Q: What does PBE+U give for Ca4Cr3O10 [I4/mmm]?
A: The highest spin magnetic moment among all atomic sites is 2.360 μ_B.